Calculated properties

MACE-MPA-0 (machine-learned potential) run on ScInGeSiO7 (space group P1) finished: v_t (polycrystal) = 3.507 km/s, θ_D^el = 501.9 K